We ran r2SCAN+rVV10 shifted to the HSE06 gap on C8H10Cu2I3NO2 in P-1, no. 2 and found that its computed onset above band gap is 0.15 eV, its onset of direct absorption at 10 per μm is 4.58 eV, its direct absorption at 589 nm is 7.9 per μm and its efficiency of an ideal solar cell 0.5 μm thick by direct absorption is 23.4 %.